Calculated properties

## Cl at the Σ9 symmetric tilt GB in bcc W with boundary plane (114) and tilt axis [1-10], segregant areal density 1.17 nm^-2
GGA-PBEsol results
remark: the same calculation in r2SCAN missed its lab check
minimum segregation energy over all sites, relative to the most stable bulk W site (negative if bound): -2.85 eV

## amorphous Ga-Zn oxide (Ga:Zn = 2:1), Zn atom (bonded to 5 O; to 4 O without the defect; 3.58 Å from the defect) at an O vacancy holding two H (charge 0; as two H on metals; the missing O was bonded to 2 Ga and 1 Zn; nearest metals Ga at 1.7 Å, Zn at 1.8 Å, Ga at 2.1 Å, Ga at 3.0 Å and Ga at 3.3 Å)
LAK on r2SCAN geometries results
remark: such values missed their lab check; a learned potential made the glass
⁶⁷Zn quadrupole coupling constant (C_Q): 15.6 MHz

## MgZnO2 (space group Pmc21), Re on Zn's site, an ordered alloy
HSE results
nearest-neighbour Re–O distance, charge state +1: 1.95 angstrom
magnitude of the Re displacement from its lattice site for defect charge +1: 0.42 angstrom
nearest-neighbour Re–O distance, charge state 0: 1.84 angstrom
magnitude of the Re displacement from its lattice site for defect charge 0: 0.48 angstrom

## zinc-blende GaAs (space group F-43m), Si on As's site next to Zn on Ga's site, charge -1, spin 1/2, about C3v symmetry, nucleus: As with 4 Ga at 2.45 to 2.48 Å, 3.95 Å from the atom with the most spin, mean of 3 alike
PBEsol on HSE06 geometries results
∫(ρ↑ − ρ↓) dV over the atom's Voronoi cell: 0.040 electrons

## Mo (space group Im-3m), H-P pair (interstitial H and P on Mo's site), 108-site supercell, 2.08 Å apart, sharing no host neighbours, H beside 3 Mo
RPBE on rescaled r2SCAN geometries results
remark: not checked against measurements
pair binding energy (positive when binding is favorable): -0.066 eV

## cubic indium oxide, Hf_In–Va_O complex, In site with 6 O ligands, mean bond length 2.19 Å, net spin moment 1 μB when the charge is +2 and 0 μB when it is +1
HSE results
remark: the pair isn't bound at some charges
double donor level (2+/1+) above E_v: 2.37 eV
double donor level (2+/1+) below E_c: 0.23 eV

## gaseous SiH3(NC4H8), name: (pyrrolidino)silane
G0W0@ωB97X-D3(BJ)//ωB97X-D3(BJ) results
vertical ionization energy from occupied level 1 (counted from the HOMO, degenerate levels as one): 8.7 eV
vertical ionization energy from occupied level 2 (counted from the HOMO, degenerate levels as one): 11.9 eV
vertical ionization energy from occupied level 3 (counted from the HOMO, degenerate levels as one): 12.0 eV
vertical ionization energy from occupied level 4 (counted from the HOMO, degenerate levels as one): 12.2 eV
vertical ionization energy from occupied level 5 (counted from the HOMO, degenerate levels as one): 12.3 eV
vertical ionization energy from occupied level 6 (counted from the HOMO, degenerate levels as one): 12.6 eV

## alpha-Al2O3 (space group R-3c), Ca on Al's site next to interstitial Cu, charge 0, atom: Cu with 6 O at 2.01 to 2.13 Å and 2 Al at 2.17 to 2.29 Å, part of the defect
HSE06 ΔSCF on r2SCAN geometries results
remark: such values missed their lab check, which had only other elements
Cu 2p BE shift referenced to the copper-on-aluminum defect with charge -2: 2.49 eV

## clean gold (111) surface, ordered monolayer of the sulfonic acid C18H38O3S (R-SO3H → RSO3* + ½ H2, R = octadecyl), Γ = 3.43 molecules nm⁻², 1/cell
optB88-vdW on rev-vdW-DF2 geometries results
remark: not checked against measurements; noisy by about 0.05 eV; without the herringbone reconstruction
work function of the bare surface: 5.46 eV

## an extra He atom in amorphous Ta36Si14N50, mean over cells, without zero-point energy
r²SCAN results
remark: not checked against measurements; a cell of the glass isn't fully settled; the settled glass's own saddles weren't calculated, which makes the barrier unsure; for H in metallic glasses such barriers are mostly above the measured ones; a learned potential made the glass
E_P per atom, from He gas: 3.30 eV

## bare, unpassivated (001) surface of the monoclinic polymorph of HfO2, Cl atom (bonded to Al, and to Hf of the surface) of intact adsorbed AlMe2Cl, adsorption density 0.95 nm⁻²
PBEsol ΔSCF on r2SCAN+rVV10 geometries results
remark: not checked against measurements; the surface is metastable, as it has a lower form; a bond of the surface opens
Cl 2p3/2 CLS relative to Cl bonded to Al in gas-phase dimethylaluminium chloride: -0.39 eV

## NiSi2 (space group Fm-3m), Cu migration by the vacancy mechanism, on Si's site, paired with a vacancy of Si
r²SCAN results
Bader charge on Cu in the most stable configuration: 0.08 e
local magnetic moment on Cu in the most stable configuration: 0 μ_B
relaxation volume Ω_rel of the lowest-energy state: -13.6 Å3
minimum Cu-Ni distance in the ground state: 2.45 angstrom
minimum Cu-Si distance in the ground state: 2.59 angstrom